Computed values

monoclinic HfO2 (space group P21/c), Cr on Hf's site, net spin 2 μB at charge 0 and 3 μB at charge -1
functional: DFT (r2SCAN)
remark: such values missed their lab check
relaxation energy in charge state 0, from the equilibrium geometry of charge state -1: 0.89 eV
HR factor, q = 0, starting at the q = -1 geometry: 19
effective phonon frequency ħΩ for charge state 0 in the 0/-1 configuration coordinate diagram: 39 meV
relaxation energy in charge state -1, from the equilibrium geometry of charge state 0: 1.09 eV
HR factor, q = -1, starting at the q = 0 geometry: 24
effective phonon frequency ħΩ for charge state -1 in the 0/-1 configuration coordinate diagram: 40 meV